Calculated properties

compound & space group & functional & V/N [Å³ per atom] \\
\hline
LuSc5Ta2O14 & C2 & PBEsol & 11.6 \\